DFT results

- KNaMg2As2 (P4mm, #99), V_K^0, 24-atom host supercell: PBEsol (remark: doubtful) net spin moment of the cell 0.295 μB, largest spin moment on one atom 0.027 μB